First-principles data

With RPBE ΔSCF on r2SCAN+rVV10 geometries, we obtain for a C atom (bonded to H, 2 C and Mo, and to 2 Mo of the surface) of intact adsorbed Mo(C6H6)2 on adsorbate-free Mo(110) (areal coverage of 0.89 per square nanometer) (remark: its lab check passed, but had no case like this; partly dissociated, with a bond stretched by over 18%; at best metastable, as a reacted form is lower) a C 1s BE (vs. EF, one-point calibration to experiment) of 284.93 eV.